Computed values

[r2SCAN] oxygen vacancy containing a single hydrogen atom, low-density amorphous InGaZnO₄, 4.75 g/cc, charge 0, with H bonded to In at 1.79 Å, In at 2.16 Å, and 2.80 Å from the nearest O (remark: a learned potential made the glass): Bader charge of H = -0.44 e